First-principles data

crystal, system, method, remark, "Eb(Cl) at constant q = +1 (vs. free Cl atom, Eb > 0 means bound) [eV]"
(V_N + Cl) near the interface of GaN(1-100) with overlying SiO2, "located in GaN, interface 1 at a distance of 0.5 Å", r2SCAN, one site in one model; includes a wider rearrangement of the stack; its depth differs with its charge; not checked against measurements, 1.66